- Si-site Sb at the coincidence heterointerface of CoSi2(111) (Si termination) with Si3N4(0001) (β phase), solute coverage 1 atom per 0.49 nm², 4:1 coincidence cell, 0° rotation, Si3N4 strained -1.2% and -1.2%: DFT (PBEsol) (remark: not checked against measurements; an idealized interface, with no sites tried inside the Si3N4) solute segregation energy to the energetically preferred site from a substitutional site in bulk CoSi2 (negative if bound) -0.22 eV
- Sb replacing Si at the Σ11 (113)[1-10] STGB in fluorite-structure CoSi2, Γ = 1/0.94 atoms/nm²: RPBE (remark: not checked against measurements) solute segregation energy to the energetically preferred site from a substitutional site in bulk CoSi2 (negative if bound) -0.64 eV
- Si substituting for Co at the coincidence interface of Si-terminated CoSi2(111) with Ta-terminated WC-type TaN(0001), 1 antisite/0.86 nm², 7:12 surface-cell match, twist angle 10.9°, strain in TaN of -2.2% and -2.2%: DFT (PBEsol) (remark: not checked against measurements; an idealized interface, with no sites tried inside the TaN) solute segregation energy to the energetically preferred site from a substitutional site in bulk CoSi2 (negative if bound) -0.54 eV
- Sb on the Si site at the Si-terminated CoSi2(111)/Si-terminated 3C-SiC(111) coincidence interface, solute coverage 1 atom per 1.10 nm², 9:13 coincidence cell, 13.9° rotation, SiC strained 1.5% and 1.5%: r2SCAN meta-GGA (remark: not checked against measurements; an idealized interface, with no sites tried inside the SiC) solute segregation energy to the energetically preferred site from a substitutional site in bulk CoSi2 (negative if bound) -0.43 eV
- Si substituting for Co at the coincidence interface of Si-terminated CoSi2(111) with N-terminated wurtzite AlN(000-1), substituting on the most compressed Co site, one antisite atom per 1.10 nm², matched at 9:13 surface cells, rotated by 13.9°, AlN strained by 0.7% and 0.7%: r2SCAN meta-GGA (remark: not checked against measurements; an idealized interface, with no sites tried inside the AlN) ΔE_seg from a substitutional site in bulk CoSi2 (negative = attractive) 0.89 eV
- Si substituting for Co at the coincidence interface of Si-terminated CoSi2(111) with bcc Ta(110), substituting on the most compressed Co site, one antisite atom per 1.22 nm², matched at 5:8 surface cells, rotated by 24.7°, Ta strained by 0.5% and -1.5%: r2SCAN meta-GGA (remark: not checked against measurements; an idealized interface, with no sites tried inside the Ta) ΔE_seg from a substitutional site in bulk CoSi2 (negative = attractive) 0.92 eV
- Co substituting for Si at the coincidence interface of Si-terminated CoSi2(111) with Ti(0001), one antisite atom per 0.86 nm², matched at 7:12 surface cells, rotated by 10.9°, Ti strained by -2.2% and -2.2%: RPBE (remark: not checked against measurements; an idealized interface, with no sites tried inside the Ti; the partner has distorted; the interface was relaxed in a higher electronic state) solute segregation energy to the energetically preferred site from a substitutional site in bulk CoSi2 (negative if bound) -0.19 eV